{"formula": "Re2C", "sg": "P63/mmc", "xc": "PBEsol+SOC", "remark": "doubtful: it includes the strain energy of another functional's geometry", "E_f [eV per atom]": -0.1}
{"formula": "HfTiN", "sg": "Cmmm", "case": "(010) surface plane, 11.2 Å film", "xc": "GGA-PBEsol", "mean NN distance [Å]": 2.114, "geometric slab thickness excluding atomic radii [Å]": 10.33, "shortest nearest-neighbor distance [Å]": 2.068}
{"formula": "SnSi3Ge4", "sg": "P3m1", "xc": "AM05", "average DOS within approximately ±0.4 eV of the Fermi level [states/eV per atom]": 0.093}
{"formula": "ordered Ge0.25Si0.75", "sg": "C2/m", "xc": "GGA-PBEsol", "cell parameter a [Å]": 12.88, "b [Å]": 3.891, "cell parameter along the c axis [Å]": 6.731}